First-principles data

## tetragonal SrYGaO4 in I4mm, No. 107
MACE-MPA-0 (machine-learned potential) results
E_f: -2.8 eV per atom

## trigonal ordered NbSe0.5Te1.5 in P3m1, No. 156
PBE+D3(BJ) results
E_f: -0.5 eV per atom

## rhombohedral Sr2Rh3Ni6 in R-3c, No. 167
PBE results
E_f: 0.0 eV per atom

## orthorhombic Cu2GeP2Cl2 in Fmm2, No. 42
PET-OMat-S (machine-learned potential) results
E_f: -0.2 eV per atom

## Ga4TeSe2S in P3m1, P3m1 order with 12% unlike pairs
PBE+D3(BJ) results
E_f: -0.5 eV per atom

## trigonal Ge2SbGaTe5 in P3m1, No. 156
r2SCAN results
remark: doubtful: it includes the strain energy of another functional's geometry
E_f: -0.1 eV per atom

## trigonal ordered Sn0.25Ge0.25Si0.5O2 in P3m1, No. 156
MACE-MPA-0+D3(BJ) (machine-learned potential) results
E_f: -2.1 eV per atom

## monoclinic AuAg9InGe in Pm, No. 6
PBEsol results
E_f: 0.0 eV per atom

## cubic Ir2FeSn in Fm-3m, No. 225
r2SCAN results
remark: doubtful: it includes the strain energy of another functional's geometry
E_f: 0.0 eV per atom

## GeSiN2O in Cc
PBEsol+D3(BJ) results
remark: doubtful: it includes the strain energy of another functional's geometry
E_f: -1.3 eV per atom

## tetragonal HfTa2O6 in I4/mmm, No. 139
LDA results
remark: doubtful: it includes the strain energy of another functional's geometry
E_f: -3.1 eV per atom

## monoclinic ordered CdS0.75Te0.25 in Cm, No. 8
PBEsol results
E_f: -0.5 eV per atom